Q: What does r²SCAN+rVV10 give for an isolated (110)-oriented ZnO slab with 10 cation planes, cut from the F-43m zinc blende structure (indexed on a 4.5 × 4.5 × 4.5 Å cell, 2×2 cell, with 3 H2O taken up on each face per 58 Å² cell) (remark: not checked against measurements)?
A: The energy relative to the bulk wurtzite (P63mc) phase and free H2O at 0 K is 45.8 meV per cation and the energy of the crystal that it was cut from relative to the bulk wurtzite (P63mc) phase is 17.1 meV per cation.